DFT results

1. trigonal WCo4Al (#164), (10-10)-oriented surface, 8.0 Å thick film: HISS (remark: doubtful: it includes the strain energy of another functional's geometry) surface energy σ 1.88 J m⁻²
2. Zr2Ge, (100) film, about 8 Å thick, with Sb for the outermost Ge: r2SCAN work function 3.71 eV
3. Rb2Sb2Al2O7 (P-3m1), (10-10) surface, 14.8 Å film: HSEsol IP 4.64 eV
4. rhombohedral CoPt2Ni4 (#160), (11-20)-oriented surface, 5.2 Å thick film: r²SCAN+rVV10 (remark: doubtful: it includes the strain energy of another functional's geometry) surface energy σ 2.44 J m⁻²
5. monoclinic Hg2MgZn3SSe5 (#8): HSE06 ΔE_f -0.76 eV atom⁻¹
6. orthorhombic Zn2GaNO2 (#36), (100)-oriented surface, 9.6 Å thick film: HSE06 avg. NN distance r_NN 1.911 angstrom, extent of the slab's atomic coordinates along the surface normal 7.838 angstrom, minimum atomic pair distance r_min 1.875 angstrom
7. orthorhombic ZrTi2WN2 (#38): PET-OMAD-S (machine-learned potential) (remark: without LO-TO splitting) highest phonon wavenumber at q = 0 (without LO–TO splitting) 676 1/cm
8. tetragonal CaNi4Ge6 (#121): MACE-MPA-0 (machine-learned potential) incompressibility 100 GPa